Simulation summary

With r2SCAN, we obtain for an O atom (bonded to 4 In; to 3 In without the defect; 2.91 Å from the defect) at interstitial H (charge -1; as a hydroxyl; nearest metals In at 2.2 Å, In at 2.4 Å, In at 2.5 Å, In at 3.0 Å and In at 3.4 Å) in amorphous In2O3 (remark: not checked against measurements; a learned potential made the glass; it may ionize in a larger cell; metals trap two of the electrons, and in HSE06 such forms are almost never as stable as charge +1; without the cell's charged background, about 0.2 eV higher per unit of positive charge; with the core hole its sign may differ) an initial-state O 1s binding-energy shift (relative to its element's mean in the defect-free film) of 0.77 eV and an initial-state O 1s binding-energy shift (relative to the same atom without the defect) of -0.01 eV.